C6H22BiCl6N3O in P-1 was studied in r²SCAN+rVV10, where its theoretical min. direct gap (incl. SOC) equals 3.29 eV.
Within r²SCAN+rVV10, Tl6IBr3F2 in C2/m is found to have a theoretical min. direct gap (incl. SOC) of 1.79 eV.
Within r²SCAN+rVV10, Sb2Se3 (antimony(III) selenide) in P2_1/c is found to have a theoretical min. direct gap (incl. SOC) of 1.23 eV. In experiments on Sb2Se3 (orthorhombic, Pnma), the smallest direct gap is 1.17 eV (298 K).
Within r²SCAN+rVV10, ordered TlI0.25Cl0.75 in Cmmm is found to have a theoretical min. direct gap (incl. SOC) of 1.85 eV.
Within r²SCAN+rVV10, AlBiSeCl4 in I-4 is found to have a theoretical min. direct gap (incl. SOC) of 1.77 eV.
Within r2SCAN, Cs3U2O10P in C2/c is found to have a theoretical min. direct gap (incl. SOC) of 2.03 eV.
CeLiCsTe3 in P2_1/m was studied in r²SCAN+rVV10, where its theoretical min. direct gap (incl. SOC) equals 0.57 eV.
SrYAuTe2S in Cmcm was studied in r²SCAN+rVV10, where its theoretical min. direct gap (incl. SOC) equals 0.95 eV.
Sr2TeSe in P4/mmm was studied in r²SCAN+rVV10, where its theoretical min. direct gap (incl. SOC) equals 2.03 eV.
Within r²SCAN+rVV10, NH4AuWSe4 in I-4 is found to have a theoretical min. direct gap (incl. SOC) of 1.52 eV.
Within r²SCAN+rVV10, Ga2ZnTe2S2 in P1 is found to have a theoretical min. direct gap (incl. SOC) of 1.84 eV.
AcNaSe2 in R-3m was studied in r²SCAN+rVV10, where its theoretical min. direct gap (incl. SOC) equals 2.96 eV.